Computed values

We ran DFT (PBEsol) on ordered Sn$_{0.5}$Si$_{0.5}$O$_2$ in Cmmm (+1.5% biaxial strain parallel to (010)) and found that its frequency of the lowest Γ-point optical mode (negative values denote imaginary frequencies) is 158.4 cm-1, its mean electronic dielectric constant ε$_∞$ is 4.227 and its orientationally averaged refractive index in the long-wavelength limit is 2.056.

When SiZr$_2$TiO$_8$ in Pmm2 is calculated with MACE-MPA-0 (machine-learned potential) (remark: without LO-TO splitting), the highest Γ-point phonon frequency is 859 cm-1.